Y4As3Se in I4/mmm / r2SCAN / magnetization M 0.00 μB per atom